First-principles data

α-quartz SiO2(0001) with 9.7 geminal silanols per nm², then modified (added HCl: 4.2 per nm²), recoil ejection of H3O from the surface, kick along the outward normal to the group H3O as a whole, which has no covalent bonds to the surface and whose O is outermost, 1.44 nm² cell at 0 K, one trajectory after a recoil of 7.099 eV | r²SCAN molecular dynamics | z(6.37 fs) − z(0) for H₃O 0.540 Å | z(12.84 fs) − z(0) for H₃O 1.06 Å | z(19.56 fs) − z(0) for H₃O 1.58 Å | z(25.76 fs) − z(0) for H₃O 2.03 Å | z(33.71 fs) − z(0) for H₃O 2.58 Å | z(40.41 fs) − z(0) for H₃O 3.02 Å